First-principles data

compound & space group & functional & N(E$_F$) including spin-orbit coupling [per eV per atom] \\
\hline
Ca4IrPd & C2/c & r2SCAN & 0.41 \\
AuSb & Cmcm & r²SCAN+rVV10 & 0.40 \\
intermetallic NiCuSn$_4$ & P4/mmm & r2SCAN & 0.36 \\
YSc2Sb & Cmcm & r²SCAN+rVV10 & 0.85 \\